DFT results

optB88-vdW//rev-vdW-DF2 gives the reaction Ir(MeCp)(chd)* → Ir(cyclo[C(CH2)CHCHCHCH])(chd)* + H* on Ir(211) precovered with 5.5 H per nm² (1.82 nm² cell, chd: 1,3-cyclohexadiene) (remark: the same calculation in rev-vdW-DF2 missed its lab check on clean surfaces' barriers; an adsorbate's ring lies on the surface, and has nearly left its metal) an activation energy from the adsorbed reactant of 0.73 eV.
RPBE//rev-vdW-DF2 gives the reaction Al(N(CH3)2)3* → Al(N(CH3)2)2* + N(CH3)2* on Al/Sc-terminated Al3Sc(111) precovered with 2.5 (Cp) per nm² (in-plane cell area 2.03 nm²) (remark: the surface itself rearranges; the reactant is unbound in this method, so this means little) an activation energy from the adsorbed reactant of 0.64 eV.
r²SCAN+rVV10//rev-vdW-DF2 gives the reaction Ta(NH3)Cp(CO)* → Ta(NH3)(Cp)* + CO* on N-terminated ε-TaN(10-11) (remark: the same calculation in rev-vdW-DF2 missed its lab check) an activation energy from the adsorbed reactant of 0.87 eV.
rev-vdW-DF2 predicts that the reaction Rh(CH2CHCH2)(CO)2* → Rh(CO)2* + CH2CHCH2* on Si-terminated MnP-type RhSi(011) (axes b < a < c) precovered with 7.6 Cl per nm² (in-plane cell area 1.58 nm²) (remark: this method missed its lab check on clean surfaces' barriers; the layer rearranges into a higher form than its reference, and a lower one may exist; the barrier may be too high, as the path starts above the reactants' lowest state) has an activation energy from the adsorbed reactant of 0.66 eV.
rev-vdW-DF2 gives AlHI_ads → AlH_ads + I_ads on aluminum-terminated NiAl(100) (remark: this method missed its lab check) an activation energy from the adsorbed reactant of 0.11 eV.
RPBE//rev-vdW-DF2 gives the surface reaction CH3CH2CH2CH_ads → CH3CH2CH2C_ads + H_ads on single-crystal Rh(100) an activation energy from the adsorbed reactant of 0.08 eV.
rev-vdW-DF2 predicts that MoOBr4_ads → MoOBr3_ads + Br_ads on silicon-terminated Mo5Si3(110) (remark: this method missed its lab check) has an activation energy from the adsorbed reactant of 0.09 eV and an energy of the activated complex relative to the reactant in the gas phase of -3.77 eV.
optB88-vdW//rev-vdW-DF2 predicts that the reaction Hf(N(CH3)2)3(NH)* → Hf(N(CH3)2)3N* + H* on Hf/N-terminated HfN(100) (remark: the same calculation in rev-vdW-DF2 missed its lab check) has an activation energy from the adsorbed reactant of 1.60 eV.